HSE06 + transition-state theory with r2SCAN prefactors gives an O vacancy in amorphous In-Ga-Sn-Zn oxide (In:Ga:Sn:Zn = 2:1:1:2) (mean over sites) (remark: a learned potential made the glass; not checked against measurements; leaves out hops that are too fast for the theory, which lowers the mean) a log10 of the lowest-barrier hop's rate per second (charge +2, the vacancy moves, at 100 °C) of 4.4, a log10 of the lowest-barrier hop's rate per second (charge +2, the vacancy moves, at 250 °C) of 6.8 and a log10 of the lowest-barrier hop's rate per second (charge +2, the vacancy moves, at 400 °C) of 8.1.
HSE06 (relaxed in HSE06) + transition-state theory with r2SCAN prefactors predicts that O_i defect in amorphous In-Ga-Zn oxide, cation ratio In:Ga:Zn = 4:2:3 (site mean) (remark: a learned potential made the glass; not checked against measurements; it may sooner change its charge at most sites; a lower hop is often missed) has a log10 of the lowest-barrier hop's rate per second (charge 0, the O-O bond passes to another pair of O, at 100 °C) of -5.2, a log10 of the lowest-barrier hop's rate per second (charge 0, the O-O bond passes to another pair of O, at 250 °C) of 0.0 and a log10 of the lowest-barrier hop's rate per second (charge 0, the O-O bond passes to another pair of O, at 400 °C) of 2.9.
HSE06 + transition-state theory with r2SCAN prefactors gives O_i defect in amorphous In-Ga-Zn oxide, cation ratio In:Ga:Zn = 5:1:3 (site mean) (remark: a learned potential made the glass; not checked against measurements; it may sooner change its charge at most sites; a lower hop is often missed) a log10 of the lowest-barrier hop's rate per second (charge 0, the O-O bond passes to another pair of O, at 100 °C) of -6.2, a log10 of the lowest-barrier hop's rate per second (charge 0, the O-O bond passes to another pair of O, at 250 °C) of -0.7 and a log10 of the lowest-barrier hop's rate per second (charge 0, the O-O bond passes to another pair of O, at 400 °C) of 2.3.
r2SCAN + transition-state theory predicts that an O vacancy with one H inside, in amorphous InSnO (cation ratio In:Sn = 5:1) (site mean) (remark: a learned potential made the glass; not checked against measurements; in r2SCAN it would probably ionise first at most sites) has a log10 of the lowest-barrier hop's rate per second (charge +1, H moves among the metals, at 100 °C) of -10.0, a log10 of the lowest-barrier hop's rate per second (charge +1, H moves among the metals, at 250 °C) of -3.3 and a log10 of the lowest-barrier hop's rate per second (charge +1, H moves among the metals, at 400 °C) of 0.3.
HSE06 (relaxed in HSE06) + transition-state theory with r2SCAN prefactors predicts that chlorine interstitial in a-InGaZnO4 (site mean) (remark: a learned potential made the glass; not checked against measurements; a lower hop is often missed; one hop doesn't show how mobile it is) has a log10 of the lowest-barrier hop's rate per second (charge -1, Cl moves to another place, at 100 °C) of -3.7, a log10 of the lowest-barrier hop's rate per second (charge -1, Cl moves to another place, at 250 °C) of 1.0 and a log10 of the lowest-barrier hop's rate per second (charge -1, Cl moves to another place, at 400 °C) of 3.6.
DD-PBE0 + transition-state theory with r2SCAN prefactors gives O2 as a molecular interstitial in an amorphous oxide with cation composition Ga:Zn = 2:1 (void-adjacent site average) (remark: a learned potential made the glass; not checked against measurements; it may sooner change its charge at most sites; a lower hop is often missed; one hop doesn't show how mobile it is) a log10 of the lowest-barrier hop's rate per second (charge 0, O2 moves to another place, at 100 °C) of -9.4, a log10 of the lowest-barrier hop's rate per second (charge 0, O2 moves to another place, at 250 °C) of -3.4 and a log10 of the lowest-barrier hop's rate per second (charge 0, O2 moves to another place, at 400 °C) of -0.1.
HSE06 (relaxed in HSE06) + transition-state theory with r2SCAN prefactors predicts that substitutional F on the O site in amorphous In-Zn-O (In:Zn = 1:1) (site mean) (remark: a learned potential made the glass; not checked against measurements; a lower hop is often missed; one hop doesn't show how mobile it is) has a log10 of the lowest-barrier hop's rate per second (charge +1, F moves to another place, at 100 °C) of -10.8, a log10 of the lowest-barrier hop's rate per second (charge +1, F moves to another place, at 250 °C) of -4.0 and a log10 of the lowest-barrier hop's rate per second (charge +1, F moves to another place, at 400 °C) of -0.1.